{"formula": "Ba4ZnO5", "sg": "I4", "xc": "DFT-r2SCAN", "CBM effective mass [m_e]": 0.42}
{"formula": "ScGe2SbTe5", "sg": "P3m1", "case": "+2% biaxial strain in the (0001) plane", "xc": "r2SCAN+rVV10", "cell volume per atom [Å³/atom]": 29.8}
{"formula": "Ca8Bi3PO2", "sg": "Amm2", "xc": "DFT-r2SCAN", "cell volume per atom [Å³/atom]": 25.6}
{"formula": "Hf2Sn", "sg": "I4/mmm", "case": "(001)-plane biaxial strain: +1.5%", "xc": "DFT-PBEsol", "cell volume per atom [Å³/atom]": 21.5}